{"formula": "bare molybdenum(110)", "case": "Mo(CO)6 adsorbed on a full inhibitor layer of hexanethiol (bound by HexSH → C6H13* + S* + ½ H2; 2.6 per nm²), less one molecule per cell,, 1.54 nm² of surface per supercell", "xc": "r2SCAN+rVV10", "remark": "the adsorbed molecule has taken so much charge that it has all but reacted", "minimum C(molecule)–Mo(surface) distance [angstrom]": 2.07, "precursor Mo height relative to the top of the undisturbed layer (highest heavy atom) [angstrom]": -3.9, "adsorbate net charge from Bader analysis [e]": -3.22}